First-principles data

At the PBEsol level, diffusion of the pair of substitutional Sn and a vacancy on Al sites along the Σ5 (310)[001] symmetric tilt grain boundary in CsCl-type IrAl (remark: not checked against measurements) shows an E_segr vs the same defect in bulk IrAl (<0 = bound) of -1.72 eV.